Computed values

hybrid DFT (HSE06) predicts that a (11-20) slab of CoNiCu₂ intermetallic [R3m, #160] (7.4 Å slab) has a calculated band gap of 0.00 eV.
hybrid DFT (HSE06) predicts that a slab model of the (110) surface of MgY₂Au intermetallic (thickness: approx. 8 Å) has a calculated band gap of 0.00 eV.